DFT results

SrSc2ZrO6 (Pmc2_1, #26), point defect V(Sc)^{0}, supercell of 40 atoms by DFT-PBEsol -> maximum local spin moment 0.576 Bohr magnetons